[Cu(OH)₃(H₂O)] in aqueous solution, singlet with a square-planar ligand arrangement | B3LYP-D4/C-PCM with 12 explicit outer waters | Cu–O(H) bond length (avg.): 1.822 Å | average Cu–OH₂ bond length: 1.908 Å | mean number of hydrogen bonds accepted from the solute by outer-shell water molecules: 3.5 | mean number of H-bonds accepted by the solute from the outer waters: 4
aqueous [Cu(OH)2(H2O)3], square pyramidal, doublet | B3LYP-D4/C-PCM with 12 explicit outer waters | Cu–O(H) bond length (avg.): 1.936 Å | average Cu–OH₂ bond length: 2.187 Å | mean number of hydrogen bonds accepted from the solute by outer-shell water molecules: 7.5 | mean number of H-bonds accepted by the solute from the outer waters: 5.5